Calculated properties

DFT-r2SCAN run on Al8NP7 [P-4m2], neutral point defect P_{N}, 64-site supercell, all Δμ = 0 relative to the elemental phases finished: defect formation enthalpy ΔH_f = 0.5 eV
DFT-r2SCAN run on (11-20) Fe3CoNi surface [R3m], 3.7 Å thick layer (remark: not the ground state) finished: net magnetization = 2.3 μB/atom
DFT-HSE06 run on ordered Pb4SnSe0.5S2.5Te2 [Amm2] (remark: doubtful: it includes the strain energy of another functional's geometry) finished: alloy formation enthalpy from the I4mm parent compounds Pb4SnSe3Te2 and Pb4SnS3Te2 = 6.245 meV per atom
MS-B86bl run on (100) Ti2Ni2Al surface [P4/mbm], 6.7 Å thick layer finished: E_vac − E_F = 3.8 eV
DFT-HSE06 run on T′-La2CuO4, point defect Si_{O} (6-fold site), 1 of 20 replaced (remark: doubtful: the cell's symmetry or starting geometry may have kept it from a lower structure) finished: energy of substitution = 1.3 eV
DFT-PBEsol run on Nb2AlC MAX phase [P63/mmc], point defect Li_{Al}, 1 of 8 replaced (remark: doubtful) finished: energy of substitution = 1.7 eV
DFT-HSE06 run on (101) MoGeSi surface [P4/nmm], 12.4 Å thick layer (remark: doubtful: it includes the strain energy of another functional's geometry) finished: surface energy σ = 2.3 J/m^2
DFT-r2SCAN run on MnPd5As [P4/mmm], point defect Si_{As}, 1 of 4 replaced finished: energy of substitution = -0.6 eV
r2SCAN+SOC run on Ti3InN [Cmmm] finished: density of electronic states g(E) within roughly 0.4 eV on either side of the Fermi level = 0.633 states/eV per atom
DFT-r2SCAN run on CaAg6In6 [C2/m], point defect Zn_{Ag} (site 1 of 2), 1 of 12 replaced finished: lattice constant a = 11.33 Å, lattice constant b = 9.685 Å, length of lattice vector c = 5.753 Å, average bond length at the dopant site (10 nearest neighbors) = 2.910 Å, ΔV_atom/V_atom = -0.487 %
DFT-PBEsol run on (010) Ag2Au2AsF surface [Fdd2], 7.1 Å thick layer finished: mean distance to the closest neighbouring atom = 2.357 Å, slab thickness between the outermost nuclei = 5.747 Å, smallest interatomic separation = 2.229 Å
DFT-PBEsol run on (001) NbNiSi surface [Pnma], 10.5 Å thick layer finished: E_vac − E_F = 4.2 eV